hybrid DFT (HSE06) gives the (110) surface of CdCl2O2Pb2 (space group C2/m) (outermost layer Cl, subsurface PbO, from the bulk band edges) an electron affinity of 3.63 eV.

r²SCAN+U predicts that the (10-14) surface of B2CaFe2O7 (space group R32) (outermost layer O, subsurface Fe, from the bulk band edges) has an electron affinity of 3.94 eV.

hybrid DFT (HSE06) gives the (201) surface of melilite-type Be2GeO7Pr2 (outermost layer half a plane of O, subsurface half a plane of O and O, from the bulk band edges) (remark: 4f levels left out) an electron affinity of 0.96 eV.

hybrid DFT (HSE06) predicts that the (130) surface of Ba3Sb4 (space group Fdd2) (outermost layer half a plane of Sb, subsurface half a plane of Sb, 2.5 Ba (out of 3 Ba) and Sb, from the bulk band edges) has an electron affinity of 2.70 eV.

DFT (r2SCAN) predicts that the (010) surface of orthorhombic SrSnO3 (space group Pnma) (ending in SrO over O, from the bulk band edges) has an electron affinity of 1.80 eV.

DFT (r2SCAN) gives the (100) surface of As2K3LaO8 (space group P21) (outermost layer K, subsurface O, from the bulk band edges) an electron affinity of 0.46 eV.

r²SCAN+U gives the (10-11) surface of CuCrO2 (space group P63/mmc) (ending in half a plane of Cr over O, from the bulk band edges) an electron affinity of 2.14 eV.

DFT (r2SCAN) gives the (001) surface of F7RhSr2 (space group P21/c) (outermost layer Sr, subsurface F, F and F, from the bulk band edges) an electron affinity of 2.70 eV.

r²SCAN+rVV10 gives the (010) surface of BaS5Sn2 (space group Pccn) (outermost layer S, subsurface Sn, from the bulk band edges) an electron affinity of 4.45 eV.

hybrid DFT (HSE06) predicts that the (512) surface of Ba3Ca2SrTe6 (space group C2/m) (outermost layer BaCaTe2 (out of Ba3Ca2SrTe6), subsurface Ba3Ca2SrTe6, from the bulk band edges) has an electron affinity of 2.54 eV.

hybrid DFT (HSE06) gives the (110) surface of BaFeF4 (space group Cmc21) (ending in F over Ba, from the bulk band edges) an electron affinity of -0.04 eV.

hybrid DFT (HSE06) gives the (100) surface of Hf3O12SnSr4 (space group P-1) (outermost layer 2 O, subsurface O and Sr2Hf2, from the bulk band edges) an electron affinity of 1.19 eV.

hybrid DFT (HSE06) predicts that the (102) surface of CsI4 (space group P21/c) (outermost layer I, subsurface CsI, from the bulk band edges) has an electron affinity of 3.78 eV.

hybrid DFT (HSE06) gives the (210) surface of Al3GaN4 (space group P-43m) (outermost layer Ga (out of GaAl), subsurface half a plane of N, half a plane of Al and 2 N, from the bulk band edges) an electron affinity of 1.11 eV.

hybrid DFT (HSE06) gives the (001) surface of MnO6SbV (space group Pbcn) (outermost layer O, subsurface O and O, from the bulk band edges) an electron affinity of 4.74 eV.

hybrid DFT (HSE06) gives the (120) surface of PbAl2O4 (space group Ama2) (ending in half a plane of O over O and Al, from the bulk band edges) an electron affinity of 2.14 eV.